DFT results

Within r²SCAN, a Zn atom (bonded to 4 O; 3.43 Å from the defect) at interstitial H (charge -1; as H on metal; nearest metals In at 1.9 Å, Ga at 2.0 Å, Ga at 2.1 Å, Ga at 2.8 Å and Zn at 3.4 Å) in amorphous oxide with a metal composition of In:Ga:Zn = 4:2:3 (remark: not checked against measurements; a learned potential made the glass; usually not the lowest form at this charge; without the cell's charged background, about 0.2 eV higher per unit of positive charge; with the core hole its sign may differ) is found to have a Zn 1s binding energy shift without final-state effects, relative to the Zn average in the defect-free film of 0.14 eV and an initial-state Zn 1s core-level binding energy shift relative to the same atom in the defect-free structure of 0.12 eV. A Zn atom (bonded to 4 O; 3.23 Å from the defect) at an O vacancy holding one H (charge +1; as H on metal; the missing O was bonded to 2 In and 1 Ga; nearest metals Ga at 1.8 Å, In at 2.3 Å, In at 2.4 Å, Ga at 3.3 Å and Zn at 3.4 Å) in amorphous InGaZnO₄ with a low mass density of 4.75 g cm⁻³ was studied in r²SCAN (remark: not checked against measurements; a learned potential made the glass; without the cell's charged background, about 0.2 eV higher per unit of positive charge; with the core hole its sign may differ), where its Zn 1s binding energy shift without final-state effects, relative to the Zn average in the defect-free film equals -0.17 eV and its initial-state Zn 1s core-level binding energy shift relative to the same atom in the defect-free structure equals 0.06 eV. Within r²SCAN, a Zn atom (bonded to 5 O; 3.60 Å from the defect) at an O vacancy holding one H (charge -1; as H on metal; the missing O was bonded to 2 Ga and 1 Zn; nearest metals Zn at 1.2 Å, Ga at 1.8 Å, Ga at 2.2 Å, Zn at 3.1 Å and Zn at 3.6 Å) in amorphous oxide with a metal composition of In:Ga:Zn = 1:3:2 (remark: not checked against measurements; a learned potential made the glass; metals trap two of the electrons, and in HSE06 such forms are almost never as stable as charge +1; includes a lasting rearrangement of the glass; without the cell's charged background, about 0.2 eV higher per unit of positive charge; with the core hole its sign may differ) is found to have a Zn 1s binding energy shift without final-state effects, relative to the Zn average in the defect-free film of 0.35 eV and an initial-state Zn 1s core-level binding energy shift relative to the same atom in the defect-free structure of -0.02 eV. Within r²SCAN, a Zn atom (bonded to 3 O; to 4 O without the defect; 2.43 Å from the defect) at an O vacancy (charge 0; the missing O was bonded to 1 In and 3 Zn; nearest metals In at 1.6 Å, Zn at 1.8 Å, Zn at 2.3 Å, Zn at 2.4 Å and Ga at 3.6 Å) in amorphous oxide with a metal composition of In:Ga:Zn = 1:1:2 (remark: not checked against measurements; a learned potential made the glass; with the core hole its sign may differ) is found to have a Zn 1s binding energy shift without final-state effects, relative to the Zn average in the defect-free film of 0.98 eV and an initial-state Zn 1s core-level binding energy shift relative to the same atom in the defect-free structure of 0.88 eV. A Zn atom (bonded to 3 O; to 4 O without the defect; 2.76 Å from the defect) at an O vacancy holding one H (charge +1; as H on metal; the missing O was bonded to 1 In and 3 Zn; nearest metals Zn at 1.9 Å, Zn at 2.0 Å, In at 2.4 Å, Zn at 2.8 Å and Zn at 3.1 Å) in amorphous In-Zn oxide (In:Zn = 1:5) was studied in r²SCAN (remark: not checked against measurements; a learned potential made the glass; without the cell's charged background, about 0.2 eV higher per unit of positive charge; with the core hole its sign may differ), where its Zn 1s binding energy shift without final-state effects, relative to the Zn average in the defect-free film equals 1.28 eV and its initial-state Zn 1s core-level binding energy shift relative to the same atom in the defect-free structure equals 0.73 eV. Within r²SCAN, a Zn atom (bonded to 4 O; 2.83 Å from the defect) at interstitial H (charge -1; as H on metal; nearest metals Zn at 1.6 Å, In at 2.0 Å, Zn at 2.8 Å, Zn at 3.5 Å and Zn at 3.6 Å) in amorphous oxide with a metal composition of In:Ga:Zn = 2:1:2 (remark: not checked against measurements; a learned potential made the glass; usually not the lowest form at this charge; without the cell's charged background, about 0.2 eV higher per unit of positive charge; with the core hole its sign may differ) is found to have a Zn 1s binding energy shift without final-state effects, relative to the Zn average in the defect-free film of 0.35 eV and an initial-state Zn 1s core-level binding energy shift relative to the same atom in the defect-free structure of 0.01 eV. A Zn atom (bonded to 4 O; 3.63 Å from the defect) at an O vacancy holding one H (charge -1; as H on metal; the missing O was bonded to 4 Zn; nearest metals Zn at 1.9 Å, Zn at 2.1 Å, Zn at 2.1 Å, Zn at 2.8 Å and Zn at 3.0 Å) in amorphous oxide with a metal composition of In:Ga:Zn = 1:1:4 was studied in r²SCAN (remark: not checked against measurements; a learned potential made the glass; it may ionize in a larger cell; metals trap two of the electrons, and in HSE06 such forms are almost never as stable as charge +1; without the cell's charged background, about 0.2 eV higher per unit of positive charge; with the core hole its sign may differ), where its Zn 1s binding energy shift without final-state effects, relative to the Zn average in the defect-free film equals 0.10 eV and its initial-state Zn 1s core-level binding energy shift relative to the same atom in the defect-free structure equals 0.07 eV. A Zn atom (bonded to 4 O; 3.11 Å from the defect) at an O vacancy holding two H (charge 0; as two H on metals; the missing O was bonded to 1 In and 3 Zn; nearest metals Zn at 2.1 Å, Zn at 2.1 Å, Zn at 2.3 Å, In at 2.3 Å and Zn at 3.2 Å) in amorphous In-Zn-O with In:Zn = 1:3 was studied in r²SCAN (remark: not checked against measurements; a learned potential made the glass; with the core hole its sign may differ), where its Zn 1s binding energy shift without final-state effects, relative to the Zn average in the defect-free film equals 0.02 eV and its initial-state Zn 1s core-level binding energy shift relative to the same atom in the defect-free structure equals -0.07 eV. A Zn atom (bonded to 5 O; 3.92 Å from the defect) at an O vacancy holding one H (charge +1; as H on metal; the missing O was bonded to 1 In, 1 Ga and 2 Zn; nearest metals Ga at 1.8 Å, Zn at 2.0 Å, In at 2.1 Å, Zn at 2.7 Å and Zn at 3.0 Å) in amorphous oxide with a metal composition of In:Ga:Zn = 5:1:6 was studied in r²SCAN (remark: not checked against measurements; a learned potential made the glass; without the cell's charged background, about 0.2 eV higher per unit of positive charge; with the core hole its sign may differ), where its Zn 1s binding energy shift without final-state effects, relative to the Zn average in the defect-free film equals 0.25 eV and its initial-state Zn 1s core-level binding energy shift relative to the same atom in the defect-free structure equals 0.14 eV. Within r²SCAN, a Zn atom (bonded to 4 O; 2.11 Å from the defect) at an O vacancy holding one H (charge -1; as H on metal; the missing O was bonded to 2 Ga and 2 Zn; nearest metals Ga at 1.3 Å, Zn at 1.8 Å, Zn at 2.1 Å, Zn at 3.2 Å and Zn at 3.4 Å) in amorphous Ga-Zn-O with Ga:Zn = 1:1 (remark: not checked against measurements; a learned potential made the glass; metals trap two of the electrons, and in HSE06 such forms are almost never as stable as charge +1; without the cell's charged background, about 0.2 eV higher per unit of positive charge; with the core hole its sign may differ) is found to have a Zn 1s binding energy shift without final-state effects, relative to the Zn average in the defect-free film of -0.06 eV and an initial-state Zn 1s core-level binding energy shift relative to the same atom in the defect-free structure of 0.09 eV. A Zn atom (bonded to 4 O; to 5 O without the defect; 3.62 Å from the defect) at an O vacancy holding two H (charge +2; as one H on metal and a hydroxyl; the missing O was bonded to 1 In, 1 Ga and 2 Zn; nearest metals Ga at 1.9 Å, Zn at 2.0 Å, Zn at 2.2 Å, In at 3.1 Å and Ga at 3.5 Å) in amorphous In-Ga-Zn oxide (In:Ga:Zn = 1:3:6) was studied in r²SCAN (remark: not checked against measurements; a learned potential made the glass; without the cell's charged background, about 0.2 eV higher per unit of positive charge; with the core hole its sign may differ), where its Zn 1s binding energy shift without final-state effects, relative to the Zn average in the defect-free film equals 0.28 eV and its initial-state Zn 1s core-level binding energy shift relative to the same atom in the defect-free structure equals 0.18 eV. Within r²SCAN, a Zn atom (bonded to 4 O; 2.49 Å from the defect) at interstitial H (charge -1; as a hydroxyl; nearest metals Zn at 2.4 Å, Zn at 2.5 Å, In at 2.5 Å, In at 2.6 Å and In at 2.7 Å) in amorphous In-Zn-O with In:Zn = 1:1 (remark: not checked against measurements; a learned potential made the glass; it may ionize in a larger cell; metals trap two of the electrons, and in HSE06 such forms are almost never as stable as charge +1; includes a lasting rearrangement of the glass; without the cell's charged background, about 0.2 eV higher per unit of positive charge; with the core hole its sign may differ) is found to have a Zn 1s binding energy shift without final-state effects, relative to the Zn average in the defect-free film of 0.41 eV and an initial-state Zn 1s core-level binding energy shift relative to the same atom in the defect-free structure of 0.66 eV.